intermetallic TaFeRhZn in F-43m by r²SCAN (remark: metallic, and in good metals electrons carry most of the heat) -> B/G 1.66, longitudinal wave velocity 4.26 km s⁻¹, sound velocity v$_T$ (shear mode) 2.46 km s⁻¹, average elastic wave velocity v$_m$ 2.73 km s⁻¹, Debye temperature θ$_D$ 338 K, theoretical minimum κ$_L$ 0.88 W/mK
BaLa2Ni in R3m by r²SCAN -> saturation magnetization 0.014 T, spin polarisation P(E$_F$) -17 %